At the r2SCAN meta-GGA level, an O vacancy holding one H (charge 0; as H on metal; the missing O was bonded to 2 In and 1 Ga; nearest metals Ga at 1.9 Å, In at 2.3 Å, Zn at 2.7 Å, In at 2.7 Å and In at 3.6 Å) in non-crystalline InGaZnO4 formed by cooling at 270 kelvin per picosecond (remark: not checked against measurements; a learned potential made the glass; it may ionize in a larger cell; this form is never the stable one in HSE06) shows a square root of the second central moment of the full EPR spectrum due to In, Ga and H hyperfine interactions of 165.9 mT, a square root of the second central moment of the full EPR spectrum due to In, Ga and H hyperfine interactions without the nucleus contributing most of 28.2 mT and a spin delocalization (participation ratio, fraction of the ~170-atom cell) of 0.020.

According to r2SCAN-D4//ωB97X-D3(BJ), the reactant complex of the gas-phase protolysis ScCp2Cl + N2H4 → Sc(NH2NH)Cp2 + HCl (in the singlet electronic state) (remark: not checked against measurements) has an enthalpy relative to the separated reactants at 298 K of -106.0 kJ/mol.

According to rev-vdW-DF2, an ordered monolayer of the alkyne C8H6 (Si-H* + R-C≡CH → Si-CH=CHR*, R = phenyl) on (110)-oriented silicon passivated with one hydrogen atom on each topmost atom (remark: this kind of calculation missed its lab check) has a surface coverage giving the lowest energy per molecule, out of 3.19 and 4.79 of 4.79 molecules/nm².

According to DFT (PBEsol), the band of the scissor of CH2 bonded to two C (one mode per cell) at the reacting site after the step N-H* + Ru(EtCp)(dmpd) → N-Ru(EtCp)* + Hdmpd (dmpd = 2,4-dimethylpentadienyl) on β-Si3N4(0001) with 6.0 NH2 and 6.0 NH per nm² (1.5 nm² cell) (remark: not checked against measurements; the product may have lower forms) has an IR intensity per cell with the field normal to the surface of 0.2 km/mol.

According to RPBE//rev-vdW-DF2, the dissociation step C2H2(ad) → 2 CH(ad) on the HfSi(210) slab terminated by Si atoms (lattice constants b < c < a) has a forward activation barrier from the adsorbed reactant of 1.29 eV and an ETS relative to the gas-phase reactant of -0.33 eV.

At the HSE06-D3//r2SCAN+rVV10 level, atomic N adsorbed on bare rutile GeO2(110) (coverage 0.93 per nm²) (remark: not checked against measurements; depends on the slab's thickness) shows a binding energy to the surface (negative if bound) of -1.07 eV and an adsorption energy E_ads, with ½ E(N2) as the adsorbate reference of 3.84 eV.

At the r2SCAN+rVV10 with HSE06 band edges level, interstitial Li in GaAlSb2 (P-4m2) (an ordered alloy, with the pure elements as reservoirs) (remark: a lower state may be missing; not checked against measurements) shows an E_form (EF at midgap) of -0.47 eV and a thermodynamically stable charge state at EF = E_VBM + Eg/2 of 1 e.

According to PBEsol on r2SCAN+rVV10 geometries, a free-standing (111) slab of monoclinic (P21/c) ZrO2 with 6 cation layers (Sr-doped in the first subsurface cation layer, 1 Sr on Zr sites and 1 oxygen vacancy per 49 Å², unpassivated) (remark: not checked against measurements; includes a lasting rearrangement of the host) has a solution energy with chemical potentials set by B1 SrO and m-ZrO2 of 0.145 eV per Sr and a doping-induced shift of the dopant-side vacuum level relative to the far-side vacuum level of -0.46 eV.

At the ωB97M-V/C-PCM//B3LYP-D4 level, Si-O bond cleavage in Si(OH)3-OH by HF2⁻ in aqueous solution (6 additional explicit H₂O, etchant at 1 mol L⁻¹, alternative pathway (associative) rather than the lowest found) (remark: this method missed its lab check) shows a Gibbs free energy barrier at 25 °C (largest rise from the reactants or any preceding minimum) of 58.2 kJ/mol.

At the optB88-vdW//rev-vdW-DF2 level, AlCl3 on Al-terminated RuAl(100) with 11.2 preadsorbed CO per nm² (slab area 1.07 × 10⁻¹⁴ cm² per cell) (remark: the same calculation in rev-vdW-DF2 missed its lab check on clean surfaces; it may split as it lands) shows a ΔE_ads (negative for stable adsorption) of -0.44 eV.

At the DFT-LDA level, a stack of 6 WSe2 monolayers in AbA BcB CaC BcB CaC AbA order (stacking listed bottom to top, anions in uppercase) (remark: not checked against measurements) shows an interlayer distance between the facing atomic planes of layers 1 and 2 from the bottom of 3.076 Å, an interlayer distance between the facing atomic planes of layers 2 and 3 from the bottom of 3.085 Å, an interlayer distance between the facing atomic planes of layers 3 and 4 from the bottom of 3.089 Å, an interlayer distance between the facing atomic planes of layers 4 and 5 from the bottom of 3.087 Å and an interlayer distance between the facing atomic planes of layers 5 and 6 from the bottom of 3.077 Å.

According to r2SCAN-D4//ωB97X-D3(BJ), the gas-phase dissociative electron attachment e⁻ + TeMe(OSiMe3) → Te(OSiMe3) + CH3⁻ (remark: not checked against measurements) has a thermochemical onset at 0 K of 2.17 eV.

According to RPBE//rev-vdW-DF2, the reaction O2* → 2 O* on Rh(211) precovered with 5.6 Cl per nm² (1.07 nm² cell) (remark: the saddle is mainly another motion than the bond's breaking) has an activation energy of the reverse reaction from the separately adsorbed products of 1.71 eV and a ΔEa,app (covered − clean), with gas-phase reference states of 1.58 eV.

At the HSE06 hybrid DFT level, C_{Pb} in rock salt PbSe (Fm-3m, No. 225) (each chemical potential set to the energy per atom of the pure element) (remark: not checked against measurements) shows an E_form (EF at midgap) of 5.15 eV, a thermodynamically stable charge state at EF = E_VBM + Eg/2 of 2 e and a defect formation energy ΔHD,q (q = +2, EF = EV) of 4.43 eV.

According to DD-PBE0 on HSE06 geometries, a B_{Al}-Hf_{Al} pair in 2H-AlN (charge 0, spin 1/2, about C1 symmetry, nucleus: Al with 4 N at 1.87 to 1.89 Å, 3.06 Å from the atom with the most spin) has a ²⁷Al CQ of 3.68 MHz and a net spin within the atom's Voronoi cell of 0.013 electrons.

According to DD-PBE0 on HSE06 geometries, Sc on Hf's site next to Ta on Hf's site in HfO2 (Pca21) (charge -1, spin 1/2, about C1 symmetry) (remark: the electron may be partly the host's own) has a combined contribution of all hafnium atoms to the net spin magnetisation of 0.06 electrons, a combined contribution of all oxygen atoms to the net spin magnetisation of 0.23 electrons, a combined contribution of all scandium atoms to the net spin magnetisation of 0.00 electrons and a combined contribution of all tantalum atoms to the net spin magnetisation of 0.70 electrons.

At the r2SCAN ΔSCF level, the nearest metal to an H on metal at an O vacancy holding two H (charge 0) in amorphous oxide with a metal composition of In:Ga:Zn = 1:1:4 (remark: not checked against measurements; a learned potential made the glass; some sites include a lasting rearrangement of the glass) shows a maximum ΔEB(Zn 2p) over 7 Zn-occupied sites, referenced to the mean for Zn in the defect-free film of 0.48 eV and a 1σ of the Zn 2p CLS (N = 7 sites with Zn as that atom) of 0.24 eV.

According to PBEsol ΔSCF on r2SCAN+rVV10 geometries, an N atom (in C16H41HfN4; bonded to 2 C and Hf; N-C 1.45 to 1.46 Å, N-Hf 2.08 Å; one of 2 alike) of reacted Hf(NEt2)4 (turned into C16H41HfN4 (with H from the slab, on O)) on a-SiO2 (4.1 OH/nm²) (adsorbed at an areal density of 0.34/nm²) (remark: not checked against measurements; one small patch, and a learned potential made the glass; the surface is metastable, as it has a lower form; other products may be lower) has a N 1s core-level shift (CLS) vs. N bonded to 2 C and Hf in gas-phase TDEAH of -0.17 eV.

According to r2SCAN+rVV10, the band of the antisymmetric Mo-O stretch of O bonded to Mo (one mode per cell) at the reacting site after the step N-H* + MoO2Cl2 → N-MoO2Cl* + HCl on TiN(111), with a full layer of NH in the places of the next N (0.9 nm² cell) (remark: an idealized termination; the product may have lower forms) has an average length of the bonds undergoing the stretching vibration of 1.712 Å and an axial component of the bond's Cartesian interatomic force constant of 43.5 eV/Å².

According to rev-vdW-DF2, an ordered monolayer of the carboxylic acid C11H5F17O2 (R-COOH → RCOO* + ½ H2, R = 1H,1H,2H,2H-perfluorodecyl) on bare W(110) substrate (packing density 2.83 molecules/nm², 1 per supercell) (remark: not checked against measurements; a carboxylate has bent over, and binds through its carbon too) has a ΔE_rxn per molecule (vs uncoated surface + gas, negative if favourable) of -2.83 eV and a reaction energy per unit area relative to the uncoated surface and gas-phase molecules (negative = favorable) of -8.0 eV/nm².

At the r2SCAN+rVV10 level, rutile-phase TiO2 containing 1 Bi and 1 Ta in place of Ti atoms per 16 formula units (energetically preferred among sampled configurations, mechanically free, P1 structure) (remark: not checked against measurements; the rutile cell can't hold a distortion that may lower it) shows a maximum displacement d_max of O from its ideal site of 0.31 Å.

At the r2SCAN with a full core hole level, the mean spectrum of 8 random O atoms in amorphous oxide with a metal composition of In:Ga:Zn = 1:3:2 (sample 6, generated by quenching, no defect introduced, smeared by 1 eV, energy axis anchored to the peak position measured for ZnO) (remark: not checked against measurements; a learned potential made the glass) shows an oxygen K-shell absorption cross-section σ at the spectrum's only peak of 1.14 Mb.

At the r2SCAN on HSE06 geometries level, a Ge_{Zr}-La_{Zr} pair in monoclinic ZrO2 (P21/c, No. 14) (charge 0, spin 1/2, about C1 symmetry, nucleus: La with 7 O at 2.24 to 2.52 Å, part of the defect, 4.46 Å from the atom with the most spin) (remark: a lower, rearranged state exists; the isotropic part lacks core polarization) shows an isotropic hyperfine constant a_iso of ¹³⁹La of 66.9 MHz and an anisotropic ¹³⁹La hyperfine coupling constant b (A∥ = a + 2b) of 16.6 MHz.

According to r2SCAN+rVV10, wurtzite ZnO with 25% Ca on the cation sublattice ((0001) thin film, +1% epitaxial strain, one Zn36Ca12O48 SQS supercell, lowest unconstrained path found for ferroelectric switching of 48 f.u.) (remark: not checked against measurements) has a transition-state energy for polarization switching, relative to the initial polar state of 43.7 meV per formula unit.

According to DD-RSH-CAM + a hydrogenic model with r2SCAN's band mass, I on Se's site in rhombohedral Bi2Se3 (R-3m) (on the 6c site with 3 Bi neighbours at a mean 2.85 Å) (remark: spin-orbit coupling matters here, and is left out; this method missed its lab check) has an E(+/0) - E_VBM of 0.75 eV and an E_CBM - E(+/0) of 0.00 eV.

At the LAK ΔSCF on r2SCAN geometries level, a Ga atom (with a share of the trapped electrons; neighbours O at 1.83, 1.90 and 1.96 Å; nearest metal Ga at 2.41 Å; 2.01 Å from the defect) at an O vacancy (charge 0; the missing O was bonded to 3 Ga; nearest metals Ga at 1.6 Å, Ga at 2.0 Å, Ga at 2.1 Å, In at 3.3 Å and Ga at 3.4 Å) in amorphous In-Ga oxide (In:Ga = 1:2) (remark: not checked against measurements; a learned potential made the glass; includes a lasting rearrangement of the glass) shows a ΔEB(Ga 2p) with respect to the pristine-film Ga average of -0.81 eV.

At the r2SCAN+rVV10 level, a surface Ir atom (bonded to H and 9 Ir; 1.2 Å below the adsorbate-free surface's top heavy atom) beside intact adsorbed SiH3(NEt2) on Ir(111), with a quarter layer of O in fcc hollows (2×2) (coverage 0.98 per nm²) (remark: at best metastable, as a reacted form is lower) shows an internuclear distance of the iridium-hydrogen bond of 1.83 Å and a bond distance R(Ir–Ir) of 2.72 Å.

According to ωB97M-V//ωB97X-D3(BJ), an intermediate in the insertion reaction SiHCl3 + GeH2 → GeH3SiCl3 in the gas phase (spin singlet, new bonds made and old ones not yet broken, off-path) (remark: not checked against measurements) has an enthalpy relative to the separated reactants at 298 K of -34.8 kJ/mol.

At the r2SCAN meta-GGA level, Mn at the Σ13 (31-40)[0001] symmetric tilt grain boundary in hcp Ru (one solute per 0.83 nm² of boundary area) (remark: this method missed its lab check) shows a segregation energy at the most stable site, relative to a substitutional site in bulk Ru (negative = favorable segregation) of -0.53 eV.

At the r2SCAN+rVV10//rev-vdW-DF2 level, HCOO adsorbed on Mo(110) precovered with 7.1 CO per nm² (1.12 nm² cell) (remark: the same calculation in rev-vdW-DF2 missed its lab check on clean surfaces) shows a reaction energy to form it from the gases H2O, CH4 and H2 of 0.29 eV and a weakening of adsorption relative to the clean surface (positive if weaker) of 0.39 eV.

At the HSE06-D3(BJ) on r2SCAN+rVV10 geometries level, one B guest atom on free-standing monolayer 1H-WS2 with a top-and-bottom pair of V_S (closest possible) (at the saddle point for passage through the sheet) (remark: bonds of the sheet break open) shows a net magnetic moment of 1 μB and a calculated Γ-point energy gap Eg in a supercell with 79 sheet atoms of 0.73 eV.

At the r2SCAN on HSE06 geometries level, an Al_{La}-N_{O} pair in hexagonal La2O3 (P-3m1, No. 164) (charge +2, spin 1/2, on the O site with 4 La at a mean 2.39 Å, about C1 symmetry, nucleus: O with 1 N at 1.37 Å and 5 La at 2.70 to 3.11 Å, 1.37 Å from the atom with the most spin) shows an oxygen-17 quadrupole coupling constant (QCC) of -11.0 MHz and a net spin within the atom's Voronoi cell of 0.248 electrons.